{"compound": "Eu2Pd2Ag", "space_group": "C2/c", "method": "HSE06", "mean atomic volume [Å³ per atom]": 24}
{"compound": "NiO8Re2", "space_group": "P-3", "system": "spin spiral, turn angle 120°", "method": "LDA", "calculated bandgap energy [eV]": 1.1}
{"compound": "GeSi10C5", "space_group": "P3m1", "system": "at 4 GPa", "method": "r²SCAN", "N(E) within ~0.4 eV of EF [states/eV per atom]": 0.233}
{"compound": "Hf3N4Nb", "space_group": "C2/c", "method": "r²SCAN", "N(E) within ~0.4 eV of EF [states/eV per atom]": 0.290, "relative energy vs. Pmmm ordering [meV/atom]": -14.93}
{"compound": "CoInLa3S7", "space_group": "P63", "system": "AFM stacking of FM (0001) layers", "method": "r²SCAN", "magnetization M [Bohr magnetons per atom]": 0.1}
{"compound": "MoO8V2", "space_group": "Cmm2", "method": "TASK", "calculated direct gap Eg,dir [eV]": 1.909}
{"compound": "antiperovskite Co3FeN", "method": "GGA-PBEsol", "magnetization M [Bohr magnetons per atom]": 1.5}
{"compound": "Au4La3Si4Y", "space_group": "C2/m", "method": "BLYP", "remark": "doubtful: it includes the strain energy of another functional's geometry", "E_f [eV per atom]": -0.8}
{"compound": "F14In2SbSc3", "space_group": "Imm2", "system": "external pressure of 5 GPa", "method": "CHGNet 0.3.0 (machine-learned potential)", "mean atomic volume [Å³ per atom]": 15}
{"compound": "AsGaO4", "space_group": "P21/c", "system": "in the ScAsO4 lattice", "method": "TASK", "calculated direct gap Eg,dir [eV]": 1.286}
{"compound": "1T-S2V", "system": "external pressure of 6 GPa", "method": "rev-vdW-DF2", "N(E) within ~0.2 eV of EF [states/eV per atom]": 0.678, "average vF [10⁵ m/s]": 3.452}
{"compound": "Mn3Co4Al", "space_group": "Cmmm", "system": "+1.5% biaxial strain in the (001) plane", "method": "MACE-MPA-0 (machine-learned potential)", "E_strained − E_unstrained [meV/atom]": 4.478, "mean biaxial stress (tension positive) [GPa]": 4.053}
{"compound": "O8SiSrTaV", "space_group": "P3", "method": "LDA+U", "mean atomic volume [Å³ per atom]": 14}
{"compound": "Ag2Al5CoCu2", "space_group": "Cm", "method": "r2SCAN+rVV10", "E_f [eV per atom]": -0.1}
{"compound": "ScRu2BP", "space_group": "Cmcm", "method": "HISS", "mean atomic volume [Å³ per atom]": 14}
{"compound": "As2Br3Fe2N3", "space_group": "P1", "method": "GGA-PBEsol", "max. atomic spin moment ms [μB]": 2.791}